formula & system & functional & remark & ⁵³Cr quadrupolar coupling constant C$_Q$ [MHz] \\
\hline
diamond cubic Si & substitutional B dopant complexed with Cr in an interstitial position, charge +1, spin 2, about Cs symmetry, nucleus: Cr with 1 B at 2.23 Å and 9 Si at 2.47 to 2.82 Å, part of the defect and with the most spin & r2SCAN on HSE06 geometries & not checked against measurements & -9.09 \\